Computed values

Calculations on niobium oxyphosphate (space group P4/nmm, No. 129) (+0.8% biaxial strain in the (100) plane) with HSE06 yield a wavenumber of the lowest-lying optical phonon at the Brillouin zone centre (negative if imaginary) of 66.29 cm⁻¹.
With PBEsol+D3(BJ)-ATM, we obtain for vacancy-ordered double perovskite cesium hexabromostannate a wavenumber of the lowest-lying optical phonon at the Brillouin zone centre (negative if imaginary) of 37.37 cm⁻¹ and a birefringence Δn (ne − no) of 0.000.
Calculations on hafnium platinum copper silicide (HfPtCuSi2) (space group I-4m2, No. 119) with MACE-MPA-0 (machine-learned potential) yield a wavenumber of the lowest-lying optical phonon at the Brillouin zone centre (negative if imaginary) of 68.57 cm⁻¹.
With HSE06, we obtain for Be2HgZnTe4 (space group Pmm2) a wavenumber of the lowest-lying optical phonon at the Brillouin zone centre (negative if imaginary) of 36.43 cm⁻¹.
With HSE06, we obtain for lanthanum yttrium copper germanide (LaYCuGe) (space group Amm2, No. 38) a wavenumber of the lowest-lying optical phonon at the Brillouin zone centre (negative if imaginary) of 99.44 cm⁻¹.
Calculations on Zr2MoAu intermetallic (space group P4/mmm, No. 123) with MACE-MPA-0 (machine-learned potential) yield a wavenumber of the lowest-lying optical phonon at the Brillouin zone centre (negative if imaginary) of 89.32 cm⁻¹.
With SevenNet-0 (machine-learned potential), we obtain for Ga3In2As4Sb (space group Cm) a wavenumber of the lowest-lying optical phonon at the Brillouin zone centre (negative if imaginary) of 51.76 cm⁻¹.
Calculations on NaLaAuAs (space group F-43m) with PET-OMat-S (machine-learned potential) yield a wavenumber of the lowest-lying optical phonon at the Brillouin zone centre (negative if imaginary) of 69.35 cm⁻¹, an isotropic average of the lattice thermal conductivity tensor at room temperature of 1.009 W/mK and an isotopically pure lattice thermal conductivity κ_pure at room temperature, averaged over x, y and z of 1.009 W/mK.
With PBEsol, we obtain for Mg5CdS2Se4 (space group P1) a wavenumber of the lowest-lying optical phonon at the Brillouin zone centre (negative if imaginary) of 49.00 cm⁻¹.
Calculations on RbScSe2 (space group P-3m1) with PET-OMAD-S (machine-learned potential) yield a wavenumber of the lowest-lying optical phonon at the Brillouin zone centre (negative if imaginary) of 65.79 cm⁻¹.
Calculations on La2Pd2PSbO2 (space group P4mm, No. 99) (on the lattice of La2Pd2PAsO2) with PBEsol yield a wavenumber of the lowest-lying optical phonon at the Brillouin zone centre (negative if imaginary) of 60.98 cm⁻¹.
Calculations on Rh2CuAl3 intermetallic (space group P-3m1, No. 164) with PBEsol yield a wavenumber of the lowest-lying optical phonon at the Brillouin zone centre (negative if imaginary) of 108.5 cm⁻¹.